BiCoO₂S (P4mm) by PBE (remark: doubtful) => E_f -0.72 eV atom⁻¹
NiZn₄ (I4/mmm) by PBEsol => E_f 0.14 eV atom⁻¹